Task: estimate the vdW-DF2 result for the (001) surface of MgMnF4 (C2/c) (7.3 Å film).
Answer: magnetic moment 0.83 Bohr magnetons per atom

Q: What does SevenNet-l3i5 (machine-learned potential) give for the neutral Al vacancy (next to 9 Al and 3 Cu) in CoCuAl3 intermetallic (R3m) (vs. pure elements, 35 atoms/cell)?
A: The formation energy is 0.62 eV.

Q: What does mBJ give for Al5As3Sb2 (Cm)?
A: The calculated width of the largest electronic gap close to E_F is 1.379 eV and the calculated energy separation between the highest filled and lowest empty states is 1.379 eV.

Task: estimate the HSEsol result for the (10-10) surface of Sc3AgIn2 (P-3m1) (4.3 Å film).
Answer: workfunction 3.59 eV

Q: What does SevenNet-0 (machine-learned potential) give for the neutral O vacancy (site 1 of 4) in AuRbS2O8 (P-1) (vs. pure elements, 36 atoms/cell)?
A: The formation energy is 1.55 eV.

Q: What does DFT-r2SCAN give for a neutral native Ge interstitial in strontium rhodium palladium germanide (Sr2Rh3PdGe4) (P-4m2) (30 atoms/cell)?
A: The maximum host-atom displacement is 1.203 Å.

Q: What does mBEEF give for Fe at the Cr position in lanthanum chromium carbide (La2Cr2C3) (C2/m) (1 out of 8)?
A: The near-Fermi-level density of states (DOS, window half-width ≈ 0.4 eV) is 0.661 states/eV per atom.

Q: What does DFT (LDA) give for the (010) surface of SrWO4 (P2/c) (17.3 Å film) (remark: doubtful: it includes the strain energy of another functional's geometry)?
A: The surface energy σ is 0.79 J m⁻².